Simulation summary

Within revPBE, a sheet of Ta2TeS3 is found to have a work function Φ of 5.27 eV.

Within GGA-PBEsol, a Sb atom occupying a Se lattice site (3-fold site) in a sheet of bismuth triselenide (Bi2Se3) (Sb doping level: 16.7%) (remark: doubtful) is found to have a work function Φ of 5.17 eV.

A (0 0 1)-oriented surface of TaW2 (space group Fmmm, orthorhombic) (6.8 Å thick) was studied in GGA-PBE, where its work function Φ equals 4.54 eV.

A (111) slab of Ni3Fe (t ≈ 10 Å, outermost Ni atoms replaced with Co) was studied in revPBE, where its work function Φ equals 4.62 eV.

Within PBE+D3(BJ), a sheet of NbO2 (space group P63/mmc) (1 layer) is found to have a work function Φ of 7.03 eV.

A (0 1 0)-oriented surface of MnFe2Co (space group Cmmm, orthorhombic) (3.9 Å thick) was studied in GGA-PBEsol (remark: doubtful), where its work function Φ equals 4.97 eV.

Within GGA-PBEsol, a (10-10)-oriented surface of silicon carbide (SiC) (space group P6_3/mmc, hexagonal) (9.9 Å thick) is found to have a work function Φ of 6.06 eV. Experiment gives SiC (4H, P63mc) a work function of 4.5 eV.

A (1 1 0)-oriented surface of niobium phosphide (NbP) (space group I4_1md, tetragonal) (10.6 Å thick) was studied in WC, where its work function Φ equals 3.93 eV.

A (1 1 0)-oriented surface of AgCdIn (space group Fmmm, orthorhombic) (4.7 Å thick) was studied in DFT-LDA, where its work function Φ equals 4.31 eV.

Within MS2, a (0 0 1)-oriented surface of rhodium silicide (RhSi) (space group P2_1/c, monoclinic) (5.1 Å thick) is found to have a work function Φ of 4.63 eV.

Within RPBE, a (0 1 0)-oriented surface of ordered W0.6Mo0.4 (space group Fmmm, orthorhombic) (6.7 Å thick) is found to have a work function Φ of 4.41 eV.

A (11-20)-oriented surface of TiHfCN (space group R3m, rhombohedral) (9.5 Å thick) was studied in GGA-PBE, where its work function Φ equals 3.30 eV.

Within GGA-PBEsol, a (1 0 0)-oriented surface of PdNiGe2 (space group Pmn2_1, orthorhombic) (3.5 Å thick) is found to have a work function Φ of 4.87 eV.

A sheet of Sn3S2 (space group P21/m) (1 layer) was studied in rev-vdW-DF2, where its work function Φ equals 4.56 eV.

Within rev-vdW-DF2, an isolated sheet of PdTaNbS6 (space group Cm, monoclinic) (2 monolayers) is found to have a work function Φ of 5.74 eV.

A (1 1 0)-oriented surface of tetrataenite (NiFe) (8.7 Å thick) was studied in GGA-PBE, where its work function Φ equals 4.26 eV.

A (1 0 0)-oriented surface of α-zirconium monosilicide (space group Pnma, orthorhombic) (3.5 Å thick) was studied in r²SCAN, where its work function Φ equals 2.93 eV.

Within PBE+D3(BJ), an isolated sheet of Ta2PdSe6 (space group C2/m, monoclinic) (2 monolayers) is found to have a work function Φ of 5.06 eV.

Within DFT-LDA, a (1 0 0)-oriented surface of ordered AgTiSi0.5Ge0.5 (space group Pmn2_1, orthorhombic) (7.6 Å thick) is found to have a work function Φ of 4.51 eV.

Within GGA-PBEsol, a (0 1 0)-oriented surface of TiGeSi (space group C2/c, monoclinic) (8.4 Å thick) is found to have a work function Φ of 4.52 eV.

A (001) slab of VPt2 (t ≈ 13 Å, outermost Pt atoms replaced with Ni) was studied in GGA-PBE, where its work function Φ equals 4.71 eV.

Within r²SCAN, a (1 1 0)-oriented surface of NbPt2Al3 (space group Pmc2_1, orthorhombic) (7.4 Å thick) is found to have a work function Φ of 4.59 eV.

A (10-10)-oriented surface of PtCrSb2 (space group P-3m1, trigonal) (7.1 Å thick) was studied in GGA-PBEsol, where its work function Φ equals 4.74 eV.

Within GGA-PBEsol, a (11-20)-oriented surface of FeCoNi (space group P3m1, trigonal) (6.1 Å thick) is found to have a work function Φ of 4.43 eV.

A (10-11)-oriented surface of Ag4Al (space group R-3m, rhombohedral) (10.0 Å thick) was studied in GGA-PBEsol, where its work function Φ equals 4.24 eV.

A (1 0 0)-oriented surface of SnSi4C3Ge2 (space group I-4m2, tetragonal) (5.2 Å thick) was studied in GGA-PBEsol, where its work function Φ equals 4.86 eV.

A (0 0 1)-oriented surface of LuNi4As2 (space group P4_2/mnm, tetragonal) (5.6 Å thick) was studied in GGA-PBEsol, where its work function Φ equals 4.35 eV.

An isolated sheet of FeNbTe3 (space group P2_1/m, monoclinic) (1-layer-thick film) was studied in PBE+D3(BJ), where its work function Φ equals 4.74 eV.

Within TPSS, a S atom occupying an I lattice site in a sheet of LuTlPI (S doping level: 25%) (remark: doubtful) is found to have a work function Φ of 5.33 eV.

Within WC, a (001) slab of nickel monoxide (NiO) (t ≈ 8 Å, outermost Ni atoms replaced with Cd) is found to have a work function Φ of 4.01 eV.

Within GGA-PBEsol, a (1 1 0)-oriented surface of RhPt (space group P4/mmm, tetragonal) (3.8 Å thick) is found to have a work function Φ of 5.65 eV.

A (0 0 1)-oriented surface of orthorhombic perovskite SRO (5.6 Å thick) was studied in GGA-PBE, where its work function Φ equals 3.96 eV. In the lab, SrRuO3 (Pnma) shows a work function of 5.3 eV (approximate value).